DFT results

1. aluminum oxide in C2/m: r²SCAN mass density 3.742 g/cm3, nearest-neighbor distance averaged over all atoms 1.802 Å, unit-cell parameter a 13.73 Å, lattice parameter b 2.895 Å, c-axis lattice parameter 7.155 Å, ∠(a, c) of the conventional cell 107.4 degrees [measured: Al2O3 (phase not stated): density 3980 kg/m³ (ceramic, 99.5% Al2O3)]
2. CdInGaSe2Te2 in C2, +2.4% uniaxial strain along [001]: MACE-MPA-0 (machine-learned potential) total energy per atom referenced to zero strain 1.361 meV/atom, uniaxial stress (tension positive) 0.565 GPa